Simulation summary

Compound  Symmetry  System  Functional  Remark  Result
alpha-aluminium oxide  R-3c  point defect Fe_Al, charge -2, spin 3/2, about C3 symmetry, nucleus: O with 4 Al at 1.85 to 1.97 Å, 3.23 Å from the atom with the most spin, mean of 3 alike  hybrid DFT (HSE06)  -  isotropic hyperfine parameter a for ¹⁷O -0.28 MHz; b(¹⁷O) in A∥ = a + 2b -0.38 MHz; electric quadrupole interaction constant eQV_zz/h of O-17 2.32 MHz; η_EFG 0.43; integrated spin magnetization in the atom's Voronoi volume 0.003 electrons; l = 1 component of the spin population in the atom's PAW sphere 0.001 electrons
alpha-quartz SiO2  P3221  Al on Si's site next to F on O's site, charge -1, spin 1/2, about C1 symmetry, nucleus: O with 2 Si at 1.61 to 1.65 Å, 1.65 Å from the atom with the most spin  DD-PBE0 on HSE06 geometries  this charge is never the stable one  isotropic hyperfine parameter a for ¹⁷O -85.4 MHz; b(¹⁷O) in A∥ = a + 2b -17.0 MHz; electric quadrupole interaction constant eQV_zz/h of O-17 -4.60 MHz; integrated spin magnetization in the atom's Voronoi volume 0.106 electrons
ordered Hf₀.₅Zr₀.₅O₂  Pc  point defect La_Zr, polar orthorhombic phase, Hf and Zr in alternate (001) planes, charge +1, spin 1, about C1 symmetry, nucleus: O with 1 O at 2.08 Å, 1 Hf at 2.09 Å, 1 Zr at 2.13 Å and 1 La at 2.31 Å, 5.24 Å from the atom with the most spin  hybrid DFT (HSE06)  a lower, rearranged state exists; the defect's images may have set the spin's place  isotropic hyperfine parameter a for ¹⁷O -29.8 MHz; b(¹⁷O) in A∥ = a + 2b -43.8 MHz; electric quadrupole interaction constant eQV_zz/h of O-17 -9.08 MHz; η_EFG 0.38; integrated spin magnetization in the atom's Voronoi volume 0.534 electrons; s contribution to the site's PAW-sphere spin magnetisation 0.011 electrons
hexagonal lanthanum(III) oxide  P-3m1  point defect C_O, charge -1, spin 1/2, on the O site with 6 La at a mean 2.73 Å, about D3d symmetry, nucleus: O with 4 La at 2.35 to 2.48 Å, 4.6 Å from the atom with the most spin, mean of 6 alike  hybrid DFT (HSE06)  -  isotropic hyperfine parameter a for ¹⁷O 0.36 MHz; b(¹⁷O) in A∥ = a + 2b -0.15 MHz; electric quadrupole interaction constant eQV_zz/h of O-17 -0.56 MHz; η_EFG 0.00; integrated spin magnetization in the atom's Voronoi volume 0.000 electrons
monoclinic hafnium dioxide  P2₁/c  N_O-Hᵢ, charge +1, spin 1/2, on the O site with 3 Hf at a mean 2.08 Å, about C1 symmetry, nucleus: O with 4 Hf at 2.15 to 2.29 Å, 2.57 Å from the atom with the most spin  DD-PBE0 on HSE06 geometries  this charge is never the stable one  isotropic hyperfine parameter a for ¹⁷O -8.01 MHz; b(¹⁷O) in A∥ = a + 2b -6.47 MHz; electric quadrupole interaction constant eQV_zz/h of O-17 -0.46 MHz; integrated spin magnetization in the atom's Voronoi volume 0.036 electrons
IGZO  P2/m  point defect Li_Zn, Ga and Zn ordered in rows, charge +1, spin 1, about C1 symmetry, nucleus: O with 1 Li at 1.95 Å and 3 In at 2.14 to 2.16 Å, 2.83 Å from the atom with the most spin  hybrid DFT (HSE06)  -  isotropic hyperfine parameter a for ¹⁷O -5.29 MHz; b(¹⁷O) in A∥ = a + 2b 3.34 MHz; electric quadrupole interaction constant eQV_zz/h of O-17 2.07 MHz; η_EFG 0.31; integrated spin magnetization in the atom's Voronoi volume 0.073 electrons; s contribution to the site's PAW-sphere spin magnetisation 0.002 electrons
rutile titania  P4₂/mnm  point defect Cu_Ti, charge 0, spin 3/2, about C1 symmetry, nucleus: O with 3 Ti at 1.93 to 2.03 Å, 4.58 Å from the atom with the most spin, mean of 2 alike  DD-PBE0 on HSE06 geometries  a lower, rearranged state exists  isotropic hyperfine parameter a for ¹⁷O -1.30 MHz; b(¹⁷O) in A∥ = a + 2b -1.78 MHz; electric quadrupole interaction constant eQV_zz/h of O-17 1.45 MHz; integrated spin magnetization in the atom's Voronoi volume 0.029 electrons
rutile GeO2  P42/mnm  N on O's site next to a vacancy of O, charge +2, spin 1/2, about C2v symmetry, nucleus: O with 3 Ge at 1.88 to 1.90 Å, 3.21 Å from the atom with the most spin, mean of 2 alike  PBEsol on HSE06 geometries  -  isotropic hyperfine parameter a for ¹⁷O 0.63 MHz; b(¹⁷O) in A∥ = a + 2b -0.31 MHz; electric quadrupole interaction constant eQV_zz/h of O-17 7.81 MHz; integrated spin magnetization in the atom's Voronoi volume 0.001 electrons
rutile stannic oxide  -  point defect Vac_Sn, charge -2, spin 1, about Ci symmetry, nucleus: O with 2 Sn at 2.07 to 2.10 Å, with the most spin, mean of 2 alike  DD-PBE0 on HSE06 geometries  this charge is never the stable one  isotropic hyperfine parameter a for ¹⁷O -25.2 MHz; b(¹⁷O) in A∥ = a + 2b -67.0 MHz; electric quadrupole interaction constant eQV_zz/h of O-17 -14.3 MHz; integrated spin magnetization in the atom's Voronoi volume 0.915 electrons
wurtzite ZnO  P63mc  Cu on Zn's site next to N on O's site, charge +2, spin 1, about Cs symmetry, nucleus: O with 1 Cu at 1.85 Å and 3 Zn at 1.96 to 2.00 Å, 2.99 Å from the atom with the most spin, mean of 2 alike  r2SCAN on HSE06 geometries  in a test radical the isotropic part was over 25% off the all-electron value  isotropic hyperfine parameter a for ¹⁷O -11.5 MHz; b(¹⁷O) in A∥ = a + 2b -6.82 MHz
bixbyite In2O3  Ia-3  Ca on In's site, charge 0, spin 1/2, on the In site with 6 O at a mean 2.18 Å, about C1 symmetry, nucleus: O with 4 In at 2.13 to 2.29 Å, 2.73 Å from the atom with the most spin  hybrid DFT (HSE06)  a lower, rearranged state exists  isotropic hyperfine parameter a for ¹⁷O -11.7 MHz; b(¹⁷O) in A∥ = a + 2b -15.8 MHz; electric quadrupole interaction constant eQV_zz/h of O-17 -1.66 MHz; η_EFG 0.38; integrated spin magnetization in the atom's Voronoi volume 0.089 electrons; s contribution to the site's PAW-sphere spin magnetisation 0.002 electrons
baddeleyite (zirconium oxide)  -  point defect N_O, charge +2, spin 1/2, on the O site with 3 Zr at a mean 2.09 Å, about C1 symmetry, nucleus: O with 1 N at 1.38 Å and 3 Zr at 2.29 to 2.30 Å, 1.38 Å from the atom with the most spin  hybrid DFT (HSE06)  -  isotropic hyperfine parameter a for ¹⁷O -13.3 MHz; b(¹⁷O) in A∥ = a + 2b -23.2 MHz; electric quadrupole interaction constant eQV_zz/h of O-17 -11.4 MHz; η_EFG 0.48; integrated spin magnetization in the atom's Voronoi volume 0.126 electrons; s contribution to the site's PAW-sphere spin magnetisation 0.002 electrons